First-principles data

crystal & method & remark & result \\
\hline
a-Ge25Te27Se48 (at.%) & r²SCAN+rVV10 & a learned potential made the glass; this method failed its lab check; its conductivities tend to be low & k_AF (T = 100 K) 0.110 W/(m K); k_AF (T = 150 K) 0.116 W/(m K); k_AF (T = 200 K) 0.119 W/(m K); k_AF (T = 250 K) 0.120 W/(m K); k_AF (T = 400 K) 0.121 W/(m K); k_AF (T = 500 K) 0.122 W/(m K) \\
a-Al2O3–MgO–TiO2 (40.8 mol% Al2O3, 29.6 mol% MgO, 29.6 mol% TiO2) & r²SCAN+rVV10 & a learned potential made the glass; this method failed its lab check; its conductivities tend to be low & k_AF (T = 600 K) 1.68 W/(m K) \\
amorphous In81Zn12Al7 oxide & r²SCAN+rVV10 & a learned potential made the glass; this method failed its lab check; its conductivities tend to be low & k_AF (T = 100 K) 0.446 W/(m K); k_AF (T = 150 K) 0.582 W/(m K); k_AF (T = 200 K) 0.676 W/(m K); k_AF (T = 250 K) 0.739 W/(m K); k_AF (T = 400 K) 0.834 W/(m K); k_AF (T = 500 K) 0.862 W/(m K) \\
a-HfO2–SiO2–Al2O3 (47.4 mol% HfO2, 37 mol% SiO2, 15.6 mol% Al2O3) & r²SCAN+rVV10 & a learned potential made the glass; this method failed its lab check; its conductivities tend to be low & k_AF (T = 600 K) 0.849 W/(m K) \\
a-SiO1.31N0.46 & r²SCAN+rVV10 & a learned potential made the glass; the cells have voids; this method failed its lab check; its conductivities tend to be low & k_AF (T = 100 K) 0.412 W/(m K); k_AF (T = 150 K) 0.611 W/(m K); k_AF (T = 200 K) 0.757 W/(m K); k_AF (T = 250 K) 0.865 W/(m K); k_AF (T = 400 K) 1.06 W/(m K); k_AF (T = 500 K) 1.13 W/(m K) \\
a-Si37As33Se30 (at.%) & r²SCAN+rVV10 & a learned potential made the glass; this method failed its lab check; its conductivities tend to be low & k_AF (T = 600 K) 0.201 W/(m K) \\
amorphous Al95Zr5 oxide & r²SCAN+rVV10 & a learned potential made the glass; this method failed its lab check; its conductivities tend to be low & k_AF (T = 600 K) 1.87 W/(m K) \\
a-SrO–ZrO2 (50 mol% SrO, 50 mol% ZrO2) & r²SCAN+rVV10 & a learned potential made the glass; this method failed its lab check; its conductivities tend to be low & k_AF (T = 600 K) 0.830 W/(m K) \\